| Crystal | Space group | Theory | Remark | Pugh's ratio B/G | Longitudinal elastic wave velocity (vl) [km s⁻¹] | Shear sound velocity [km s⁻¹] | Debye sound velocity vD [km s⁻¹] | Debye temp. [K] | κ_min [W m-1 K-1] |
|---|---|---|---|---|---|---|---|---|---|
| AgAu3Ba8 | R-3m | r2SCAN+rVV10 | metallic, and in good metals electrons carry most of the heat | 2.27 | 1.95 | 1.03 | 1.15 | 94 | 0.17 |